Ca<sub>2</sub>TcSiO<sub>6</sub> (P2<sub>1</sub>/c) by HSE06 hybrid DFT -> magnetization M 0.0 μ_B/atom
lead titanium oxide (PbTiO<sub>3</sub>) (P2/c) by r2SCANh -> calculated minimum direct band gap 3.94 eV, crystal density 5.94 g/cc, energy relative to competing phases 50 meV per atom; vs experiment: PbTiO3 (tetragonal, P4mm): density = 7.94 g/cm³ (calculated from crystal structure)
Li2CoO2 (Ibca) by r2SCAN+U -> compression modulus 92 GPa
intermetallic VFeRhGa (F-43m), double counting: fixed, bands: r2scan, kelvin: 600 by r2SCAN+DMFT at 600 K with a fixed double counting, paramagnetic -> paramagnetic DMFT band gap 0.0 eV, largest long-lived local moment along one axis in paramagnetic DMFT 0.97 Bohr magnetons, max. local √⟨m_z²⟩ (DMFT) 1.90 Bohr magnetons
praseodymium cadmium antimonide (Pr<sub>2</sub>Cd<sub>3</sub>Sb<sub>4</sub>) (C2/c) by r2SCAN+rVV10 (remark: 4f levels left out) -> calculated E<sub>g</sub> 0.0 eV
YSe<sub>2</sub>F (C2) by r2SCAN+rVV10 -> calculated minimum direct band gap 1.47 eV
GeS<sub>2</sub> (P4<sub>2</sub>/nmc) by r2SCAN meta-GGA -> compression modulus 26 GPa; vs experiment: GeS2 (amorphous): bulk modulus = 13.5 GPa
intermetallic CaAu (Cmcm) by r2SCAN meta-GGA -> crystal density 7.81 g/cc, cohesive energy (E<sub>coh</sub>) 3.60 eV atom⁻¹, density of states at the Fermi energy 0.626 per eV per atom
scandium zirconium nitride (ScZr<sub>3</sub>N<sub>5</sub>) (P-1) by r2SCAN meta-GGA -> crystal density 5.46 g/cc, energy relative to competing phases 45 meV per atom, cohesive energy (E<sub>coh</sub>) 6.85 eV atom⁻¹
Nb8Fe7IrSb8 (Imm2) by r2SCAN meta-GGA -> crystal density 8.97 g/cc, energy relative to competing phases 226 meV per atom, cohesive energy (E<sub>coh</sub>) 4.72 eV atom⁻¹, density of states at the Fermi energy 0.25 per eV per atom
intermetallic FePtGa (P6<sub>3</sub>/mmc) by r2SCAN meta-GGA -> crystal density 12.44 g/cc, energy relative to competing phases 87 meV per atom, cohesive energy (E<sub>coh</sub>) 4.78 eV atom⁻¹, density of states at the Fermi energy 0.54 per eV per atom
Ti<sub>2</sub>VTeSe<sub>4</sub> (P3) by r2SCAN+rVV10 -> formation energy -1.2 eV atom⁻¹